First-principles data

We ran r2SCAN ΔSCF on an added Ti atom (bonded to 6 O at 1.92 to 2.05 Å; 2.9 Å into the monoclinic HfO2(010) from the electrode's outer plane) at Ti on Hf's site (2.9 Å into the monoclinic HfO2(010) from the electrode's outer plane) in a stack of m-phase HfO2(010) film between TiN(001) contacts with 7.5 added oxygen atoms per square nanometer (remark: atoms' shifts narrowly missed their lab check; one small model of the interface; a final state screened by an electron from the metal, up to 1 eV under the poorly screened one) and found that its core-level Ti 2p3/2 binding energy (from the Fermi level, calibrated to one measured line) is 456.97 eV and its core-level Ti 2p binding-energy shift (relative to the mean line inside the electrode without the defect) is 1.83 eV.
We ran PBEsol ΔSCF on r2SCAN+rVV10 geometries on a surface Ti atom (bonded to 5 N, and to Cl of the adsorbate; 0.1 Å above the adsorbate-free surface's top heavy atom) beside the adsorbed product of the step TaCl5 → TaCl4* + Cl* on bare TiN(100) (coverage 0.86 per nm²) (remark: its lab check passed, but had no case like this; its calibration, in a metal, may not carry over; the product may have lower forms) and found that its core-level Ti 2p3/2 binding energy (from the Fermi level, calibrated to one measured line) is 455.20 eV.
We ran r2SCAN ΔSCF on r2SCAN+rVV10 geometries on a Ti atom (in C6H14O2Ti; bonded to 2 O, and to 2 O of the surface) of the adsorbed product of the step O-H* + O-Ti(OiPr)3* → (O)2Ti(OiPr)2* + iPrOH (earlier: Ti(OiPr)4 binds at O-H and loses OiPr as iPrOH) on a-InGaZnO4 with OH coverage of 6.9 nm⁻² (coverage 0.86 per nm²) (remark: its lab check passed, but had no case like this; one small patch, and a learned potential made the glass; the surface is metastable, as it has a lower form; its calibration, in a metal, may not carry over; the product may have lower forms; less sure for a transition metal in a compound) and found that its core-level Ti 2p3/2 binding energy (from the vacuum level of the adsorbate-free surface, calibrated to one measured line) is 461.76 eV.
We ran r2SCAN ΔSCF on r2SCAN+rVV10 geometries on a surface Ti atom (bonded to 9 Ti, and to 3 C of the adsorbate; 0.2 Å above the adsorbate-free surface's top heavy atom) beside reacted acetylacetone (enol) (split into C5H7O (on Ti), O (on Ti) and H (on Ti)) on clean (0001) surface of titanium (coverage 0.84 per nm²) (remark: its lab check passed, but had no case like this; other products may be lower) and found that its core-level Ti 2p3/2 binding energy (from the Fermi level, calibrated to one measured line) is 453.71 eV, its core-level Ti 2p3/2 binding-energy shift (relative to the substrate's own line) is -0.02 eV, its initial-state part of the Ti 2p3/2 shift (relative to the substrate's own line) is 0.02 eV and its final-state (screening) part of the Ti 2p3/2 shift (relative to the substrate's own line) is -0.04 eV.